Computed values

compound  space group  theory  bulk modulus B0 [GPa]
cubic RbKNaSb  F-43m  GGA-PBEsol  17